Simulation summary

Compound, System, Theory, Remark, Bulk-based electron affinity of the surface with the higher vacuum level [eV], Electron affinity from the bulk CBM at the surface with the lower vacuum level [eV]
a free-standing (110) film of 6 cation layers cut from tetragonal (P42/nmc) Hf0.5Zr0.5O2, "indexed on a 3.6 × 3.6 × 5.2 Å cell, Hf and Zr in alternate planes, with 3 H2O taken up on each face per 26 Å² cell", one-shot HSE06 on r2SCAN+rVV10 orbitals and geometries, not checked against measurements; some molecules are loosely bound and turn easily; sensitive to the arrangement of H; the k-mesh can miss a band edge, 1.04, 0.72